First-principles data

GGA-PBEsol predicts that a single Ru adatom on Cu(100) with a quarter monolayer of C (remark: not checked against measurements; the adatom is metastable, as it's lower once it enters or rearranges the surface; the added element's arrangement is assumed) has a lowest-barrier direction's hop activation energy of 0.432 eV.
HSE gives interstitial H near the interface of Al2O3 on As-terminated In0.5Ga0.5As(001) (9.2 Å into the In0.5Ga0.5As from interface 1, the upper As-terminated (001) face of In0.5Ga0.5As against Al2O3, bonded to 1 As + 1 In at charge +1, bonded to 1 Ga at charge -1) (remark: one site in one model) a net spin magnetic moment in charge state +1 of 0.00 Bohr magnetons, a H–As bond length, the shortest bond of the H atom, in charge state +1 of 1.528 Å and an atomic charge of H in the intrinsic atomic orbital basis, charge state +1 of -0.04 e.
HSE gives Zn-Nb co-doped wurtzite GaN with 33.3% Zn and 16.7% Nb on the cation sites (fully relaxed, single Ga24Zn16Nb8N48 SQS, single domain) (remark: not checked against measurements) a piezoelectric constant e33 of 1.19 C/m², a piezoelectric constant e31 of -0.35 C/m², a piezoelectric constant e15 of -0.13 C/m² and a thin-film piezoelectric stress constant e31,f (clamped) of -0.82 C/m².
HSE06 ΔSCF on r²SCAN+rVV10 geometries gives an O atom (bonded to H and C, and to Ga of the surface) of intact adsorbed MeOH on clean (110) surface of GaAs (areal coverage of 0.74 per square nanometer) (remark: its lab check passed, but had no case like this) a BE(O 1s) relative to E_vac of the surface prior to adsorption (single-line experimental calibration) of 538.56 eV.
GGA-PBEsol gives wurtzite-type AlN with yttrium substituted on 16.7% of the cation sites ((0001)-oriented film at 0% biaxial strain, single Al40Y8N48 special quasirandom structure, monodomain) (remark: not checked against measurements) an elastic stiffness C11 of 298 GPa, an elastic stiffness C12 of 136 GPa, an elastic stiffness C13 of 117 GPa, an elastic stiffness C33 of 265 GPa and an elastic stiffness C44 of 89 GPa.
RPBE//rev-vdW-DF2 gives adsorbed CO on silicon-terminated MoSi2(10-11) (hexagonal polymorph) (remark: the same calculation in rev-vdW-DF2 missed its lab check) an adsorption energy, with more negative values meaning stronger binding of -0.96 eV and a ΔEf (vs. CH4(g), H2O(g), H2(g)) of 1.76 eV.
transition-state theory on r²SCAN+rVV10 predicts that the reaction Ru(EtCp)* + H2 → RuH(EtCp)* + H* (with that H on an atom that held the fragment) on amorphous Si3N4 with 4.3 NH2 and 4.3 NH per nm², carrying the product of N-H* + Ru(EtCp)(dmpd) → N-Ru(EtCp)* + Hdmpd (in-plane cell area 1.16 nm², pressure of the gas 10 Pa) (remark: not checked against measurements; a higher saddle may lie on the way; an unconfirmed saddle; from a constrained structure, not a true saddle; includes a rearrangement of the surface; its edge-sharing tetrahedra may be unusually reactive; one patch of a glass that a learned potential made; the precursor's own reaction is doubtful; the reference surface relaxed to a lower form; the slab has a lower form) has a kB T² d ln k/dT for the reaction from the adsorbed state at 250 °C of 0.89 eV, a log10 of the pre-exponential factor for the reaction from the adsorbed state in s⁻¹ at 250 °C of 12.9, a log10[k(250 °C)/s⁻¹] for the adsorbed precursor state reacting of 4.4 and a log₁₀ of the forward reaction rate per surface site (s⁻¹) at 250 °C, back reaction ignored of -3.8.
ωB97M-V/SMD//B3LYP-D4 with no outer waters gives the aqueous conversion of [Co(OH)2(H2O)4]⁺ (octahedral, singlet) to [Co(OH)2(H2O)3]⁺ (trigonal bipyramidal, quintet) (atom balance closed with H2O(liq)) (remark: not checked against measurements) a standard-state Gibbs free energy change (25 °C) of 6.8 kJ mol⁻¹.